First-principles data

Calculations on trigonal Se in P3$_{1}$21 with vdW-DF2 (remark: without LO-TO splitting) yield a highest zone-center phonon frequency of 189 cm-1. In the lab, it shows a highest zone-centre phonon of 237 cm⁻¹ (trigonal, A1 mode, Raman scattering).
Calculations on As$_{3}$IrLa$_{2}$Rh$_{4}$ in P$\bar{4}$m2 with DFT-PBEsol yield a density of states within about 0.2 eV of the Fermi level of 0.888 states/eV per atom.
With DFT-r2SCAN, we obtain for Ca2CdPBi in Cmc21 (-2.25% uniaxial strain along [100], other dimensions held) an energy relative to the unstrained cell of 4.871 meV/atom and a uniaxial stress, positive in tension of -2.447 GPa.
With DFT-PBEsol, we obtain for As$_{2}$CaCu$_{2}$Sr in P$\bar{3}$m1 a density of states within about 0.2 eV of the Fermi level of 0.119 states/eV per atom.
With TPSS, we obtain for N$_{3}$Nb$_{2}$V in Cm (+2.4% uniaxial strain along [100], other dimensions held) a calculated band gap of 0.0 eV.
With DFT-HSE06, we obtain for C$_{3}$Pb$_{4}$Si in P$\bar{6}$m2 a calculated band gap of 0.0 eV.
With TPSSh, we obtain for B$_{2}$Ga$_{2}$P$_{3}$Sb in R3m (+4.5% biaxial strain in the (0001) plane, other dimensions held) a calculated smallest direct gap of 0.787 eV.
With DFT-PBEsol, we obtain for Cu$_{12}$Ga$_{3}$Ge in Fmm2 a density of states within about 0.4 eV of the Fermi level of 0.299 states/eV per atom.